First-principles data

tetragonal SnGa2Pd5 (No. 140) by r2SCAN → number of 4d electrons per palladium atom in filled states 9.3, palladium 4d band centre (filled states only, Fermi level at zero) -3.14 eV, number of 4s electrons per gallium atom in filled states 1.1, gallium 4s band centre (filled states only, Fermi level at zero) -7.27 eV, number of 4p electrons per gallium atom in filled states 2.1, gallium 4p band centre (filled states only, Fermi level at zero) -3.88 eV